Calculated properties

compound & space group & case & theory & remark & result \\
\hline
SiC & P63mc & Al on C's site at the double Shockley stacking fault (6,2) on (0001), 4H polytype, Zhdanov numbers counted towards the Si face, charge -1 & r2SCAN (VASP) & not checked against measurements; uncertain by about 0.01 eV from the potential step across the fault & energy change on moving the guest from a bulk cubic site on its lower-energy side of the polar fault to the site nearest the fault plane (negative if bound) 0.081 eV; energy change on moving the guest from a bulk cubic site on its lower-energy side of the polar fault to the lowest-energy site near the fault (negative if bound) 0.034 eV \\
rutile-type TiO2 with 1 Sn substituted for Ti per 8 formula units & - & (101) thin film commensurately strained to IrO2, film space group P-1 & r2SCAN+rVV10 & not checked against measurements; for one orientation of the dopants & effective coordination number of Sn 6; maximum displacement d_max of Sn from its ideal site 0.00 angstrom; maximum displacement d_max of O from its ideal site 0.12 angstrom \\
Lu-substituted Al0.67Sc0.33N in the rocksalt structure (Lu cation-site fraction 2.08%) & - & zero pressure, one Al31Sc16LuN48 SQS & r2SCAN+rVV10 & - & effective coordination number of N 5.8; mean bond length at N sites 2.101 angstrom \\
polar orthorhombic ZrO2 (space group Pca2_1) with 12.5% of the cations replaced by Sc and 6.25% of the anions replaced by F & - & at zero stress, one Zr28Sc4O60F4 SQS realization, spatially uniform switching, roles of polar and spacer layers exchanged & DFT-LDA & not checked against measurements & barrier height for polarization switching 77.4 meV per formula unit; total energy change on polarization reversal with the dopant configuration frozen 60.9 meV per formula unit; switched charge density along c divided by two (Ps) 52.5 μC/cm2 \\
substitutional defect Nb_Hf in an unsupported 1T-HfS2 sheet one monolayer thick & - & - & HSE06 hybrid DFT & such sites, shapes and spins missed their lab check & total spin magnetisation (q = +1) 0.0 μB; dNN(Nb–S), q = +1 2.42 angstrom; atomic charge of Nb by Bader partitioning, total charge +1 2.17 e; total spin magnetisation (q = 0) 1 μB; dNN(Nb–S), q = 0 2.46 angstrom; atomic charge of Nb by Bader partitioning, total charge 0 1.96 e \\
amorphous InGaZnO4 surface with 6.9 OH nm⁻² & - & etch step *In + *OH + HBr(g) → *In-Br + H2O(g) (HBr turning OH into H2O, with its Br going to In), 1.16 nm² slab cell & RPBE//r2SCAN+rVV10 & not checked against measurements; one patch of a glass that a learned potential made; the surface is metastable, as it has a lower form & initial-state adsorption energy E_ads (negative values indicate binding) 0.03 eV; ΔE_rxn (separated reactants → separated products) -1.04 eV; energy of reaction from the isolated reactants to the adsorbed products, without desorption -1.14 eV; E_des of the gaseous product 0.09 eV \\
adsorbed CO2 on W(110) & - & - & r2SCAN+rVV10//rev-vdW-DF2 & the same calculation in rev-vdW-DF2 missed its lab check & adsorption energy ΔE_ads (exothermic negative) -1.89 eV; formation energy (gas-phase references: H2O, CH4, H2) 0.43 eV \\
aqueous [Sr(OH)(H2O)7]⁺ & - & distorted square antiprismatic, singlet & B3LYP-D4/C-PCM with no outer waters & - & bond length r(O-H) at the H bearing the most positive charge 0.970 angstrom; ZPE 459.5 kJ/mol; coordination number of the Sr center 8 \\
the reaction Co(CH2CHCH2)* → Co(CH2CHCH)* + H* on Co/Si-terminated CoSi(100) & - & - & harmonic transition-state theory on rev-vdW-DF2 & this method missed its lab check on barriers & lg(k_fwd/s⁻¹) at 200 °C 6.3; lg(k_fwd/s⁻¹) at 300 °C 7.4; lg(k_fwd/s⁻¹) at 400 °C 8.2; log10 kb (s⁻¹ per site, unit coverages) at 300 °C 11.4 \\
Rh(111) with adsorbed SiBr4 and no other surface species or termination layer & - & non-dissociative adsorption, θ = 1.01 nm⁻² & r2SCAN+rVV10 & at best metastable, as a reacted form is lower in r2SCAN+rVV10 & shortest bond from adsorbate Br to surface Rh 2.64 angstrom; largest adsorption-induced change in Br-Si bond length 0.045 angstrom \\
rutile TiO2 with 1 Mg for Ti and 1 O vacancy in 8 formula units & - & lowest arrangement found, (001) film at -2% biaxial strain, space group Cm, the ideal rutile cell's axes a ≤ b & DFT-LDA & not checked against measurements & unit-cell dimension a 4.474 angstrom; length of lattice vector b 4.474 angstrom; lattice parameter c 2.995 angstrom; V/f.u. 29.97 Å^3; maximum lattice angle deviation from 90° 1.5 deg \\
OH⁻-induced Ge–O bond breaking in the oxidized-SiGe model compound GeF3-OSiH3 in water & - & associative attack at 1 molar etchant, with 3 more water molecules included explicitly & LC-ωPBE-D3(BJ)/SMD//B3LYP-D4 & this method missed its lab check; no saddle was found, so a constrained structure stands in for it; in ωB97M-V/SMD it lies below a neighboring minimum, so is no barrier from that side & relative Gibbs energy of TS1 (Ge-O bond forming and H transfer, 25 °C, separated reactants taken as zero) 38.5 kJ/mol \\
tetragonal NTi2 & No. 136 & interstitial carbon (C_{i}) diffusion, at the energy minimum C displaces one N atom and sits on its lattice site & RPBE on rescaled r2SCAN geometries & not checked against measurements; the lowest interstitial has a host atom off its site, which may take a high barrier to reach; in the undisturbed crystal it would dissolve less, bind to vacancies much more strongly and perhaps move faster; reaching this path from the most stable site may cost more & 3D migration energy barrier Em without zero-point correction 2.74 eV; 3D diffusion barrier with r2SCAN zero-point correction 2.71 eV \\
cubic Cu & No. 225 & free-standing wire, 0.63 nm across and running along [110],, 7-atom repeat unit & r2SCAN meta-GGA & - & average change in bond distances from the unrelaxed bulk cut to the optimized geometry -1.9 %; maximum wire width measured from nucleus to nucleus 4.9 angstrom \\
isolated slab with 8 metal-atom layers built from bulk ferroelectric Pca21 ZrO2 in the (110) orientation & - & polar axis ∥ c, double-sided H2O adsorption at 3 per 37 Å² per face & LDA on r2SCAN+rVV10 geometries & not checked against measurements; sensitive to the arrangement of H & abs(E_vac(top face) − E_vac(bottom face)) 0.01 eV \\
diffusion of the Si self-interstitial along the coincidence interface of Si-terminated CoSi2(111) with Ti(0001) & - & near-coincidence match 7:12, rotated through 10.9°, Ti layer strained in plane by -2.2% and -2.2% & RPBE & the same calculation in r2SCAN missed its lab check; an idealized interface; may depend on the cell's width; metastable, as the host can rebuild around the defect; the defect probably lies lower away from the interface; not relaxed in its magnetic state; the defect's lowest form includes an antisite, and might come apart; the interface was relaxed in a higher electronic state & migration barrier along the easiest direction, referenced to bulk -1.35 eV; migration barrier in the easiest direction minus the bulk's, plus the segregation energy -2.71 eV \\